Task: estimate the r²SCAN result for orthorhombic LaBiIn2O6 in No. 31 (+0.5% biaxial strain in the (010) plane).
Answer: onset energy of strong light absorption (abs. coeff. 10/μm) 3.814 eV, reflectance at 589 nm 16.32 %, real refractive index (589 nm) 2.355, optical extinction coefficient at a wavelength of 589 nm 0.000, real refractive index (193 nm) 2.224 and optical extinction coefficient at a wavelength of 193 nm 1.376

Q: What does HSE give for monoclinic Sr2CuN2O8 in No. 12?
A: The onset energy of strong light absorption (abs. coeff. 10/μm) is 3.909 eV, the reflectance at 589 nm is 7.429 %, the real refractive index (589 nm) is 1.749, the optical extinction coefficient at a wavelength of 589 nm is 0.000, the real refractive index (193 nm) is 1.749 and the optical extinction coefficient at a wavelength of 193 nm is 0.149.

Q: What does mTASK give for tetragonal RbCO in No. 139?
A: The onset energy of strong light absorption (abs. coeff. 10/μm) is 6.949 eV, the reflectance at 589 nm is 5.130 %, the real refractive index (589 nm) is 1.586, the optical extinction coefficient at a wavelength of 589 nm is 0.000, the real refractive index (193 nm) is 1.950 and the optical extinction coefficient at a wavelength of 193 nm is 0.022.

Q: What does BEEF-vdW give for thortveitite-type Sc2Ge2O7 in C2/m (at 9 GPa)?
A: The onset energy of strong light absorption (abs. coeff. 10/μm) is 5.006 eV, the reflectance at 589 nm is 11.10 %, the real refractive index (589 nm) is 1.999, the optical extinction coefficient at a wavelength of 589 nm is 0.000, the real refractive index (193 nm) is 2.395 and the optical extinction coefficient at a wavelength of 193 nm is 1.041.
As measured, Sc2Ge2O7 (C2/m) at ambient pressure has a refractive index of 1.847.

Task: estimate the HSE result for LaMn2SiN in Cmcm.
Answer: onset energy of strong light absorption (abs. coeff. 10/μm) 1.294 eV, reflectance at 589 nm 52.69 %, real refractive index (589 nm) 4.028, optical extinction coefficient at a wavelength of 589 nm 2.962, real refractive index (193 nm) 1.917 and optical extinction coefficient at a wavelength of 193 nm 1.928

Task: estimate the GGA-PBEsol result for monoclinic MgGa2Te4 in No. 5.
Answer: onset energy of strong light absorption (abs. coeff. 10/μm) 1.944 eV, reflectance at 589 nm 41.53 %, real refractive index (589 nm) 4.374, optical extinction coefficient at a wavelength of 589 nm 1.021, real refractive index (193 nm) 1.257 and optical extinction coefficient at a wavelength of 193 nm 2.338

Q: What does HSE give for tetragonal YAlO2S in No. 99 (-3.6% biaxial strain in the (001) plane)?
A: The onset energy of strong light absorption (abs. coeff. 10/μm) is 5.423 eV, the reflectance at 589 nm is 12.28 %, the real refractive index (589 nm) is 2.079, the optical extinction coefficient at a wavelength of 589 nm is 0.000, the real refractive index (193 nm) is 2.749 and the optical extinction coefficient at a wavelength of 193 nm is 0.419.

Task: estimate the v2-sregTM result for orthorhombic Cd3HgS4 in No. 38 (-0.75% biaxial strain in the (010) plane).
Answer: onset energy of strong light absorption (abs. coeff. 10/μm) 2.487 eV, reflectance at 589 nm 20.75 %, real refractive index (589 nm) 2.633, optical extinction coefficient at a wavelength of 589 nm 0.302, real refractive index (193 nm) 2.221 and optical extinction coefficient at a wavelength of 193 nm 1.484

Task: estimate the mBJ result for CsSrBi in P4/nmm (at 3 GPa).
Answer: onset energy of strong light absorption (abs. coeff. 10/μm) 2.487 eV, reflectance at 589 nm 26.79 %, real refractive index (589 nm) 3.145, optical extinction coefficient at a wavelength of 589 nm 0.030, real refractive index (193 nm) 0.880 and optical extinction coefficient at a wavelength of 193 nm 1.304

Task: estimate the OFR2 result for cubic calcium dihydride (CaH2) in No. 225.
Answer: onset energy of strong light absorption (abs. coeff. 10/μm) 3.589 eV, reflectance at 589 nm 12.47 %, real refractive index (589 nm) 2.092, optical extinction coefficient at a wavelength of 589 nm 0.000, real refractive index (193 nm) 1.675 and optical extinction coefficient at a wavelength of 193 nm 0.700

Task: estimate the GGA-PBEsol result for quartz (silicon(IV) oxide) in No. 154 (+2.4% shear strain between [11-20] and [0001]).
Answer: onset energy of strong light absorption (abs. coeff. 10/μm) 7.511 eV, reflectance at 589 nm 5.392 %, real refractive index (589 nm) 1.605, optical extinction coefficient at a wavelength of 589 nm 0.000, real refractive index (193 nm) 1.812 and optical extinction coefficient at a wavelength of 193 nm 0.001
In experiments on unstrained SiO2 (quartz, P3121), the refractive index is 1.55 (visible range).

Q: What does HSE06+D3 give for tetragonal CBrN in No. 107 (at 2 GPa)?
A: The onset energy of strong light absorption (abs. coeff. 10/μm) is 7.165 eV, the reflectance at 589 nm is 6.514 %, the real refractive index (589 nm) is 1.685, the optical extinction coefficient at a wavelength of 589 nm is 0.000, the real refractive index (193 nm) is 2.122 and the optical extinction coefficient at a wavelength of 193 nm is 0.001.